compound, space group, case, theory, result
rhombohedral Co2Cu5Al, R-3m, under uniaxial strain of -1.5% in the [0001] direction, DFT (PBEsol), a 2.548 Å; unit-cell edge length c 48.74 Å; ρ 8.413 g/cm^3; mean nearest-neighbour distance 2.495 Å; minimum distance from Cu to its nearest neighbors 2.479 Å; d_max from Cu to its first coordination shell 2.552 Å
trigonal MgSc2SnO6, P-3m1, -, r2SCAN+D3(BJ), median optical transition energy E_med 8.451 eV
tetragonal TiSnS4, P-4m2, -, HSE06 hybrid DFT, calculated E_g (direct) 1.213 eV
monoclinic Ga2PAs, Cm, +3% (010) biaxial strain, PET-OMat-S (machine-learned potential), elastic strain energy 17.63 meV per atom; mean in-plane stress (negative in compression) 4.067 GPa